Computed values

When the reaction O-H* + MoO2Cl2 → O-MoO2Cl* + HCl at a full inhibitor layer of butanoic acid (bound by nPrCOOH + OH* → C4H7O2* + H2O; 3.4 per nm²), less one molecule per cell, on a-SiO2 (4.1 OH/nm²) (surface cell area 1.45 nm²) is calculated with ωB97M-V//r2SCAN+rVV10 (remark: not checked against measurements; one patch of a glass that a learned potential made; the slab has a lower form), the E_TS − E(separated reactants) is -0.31 eV, the activation barrier from the adsorbed state is 0.48 eV, the reaction energy with the products still adsorbed, referenced to the separated reactants is -0.58 eV and the net reaction energy with reactants and products at infinite separation is -0.33 eV.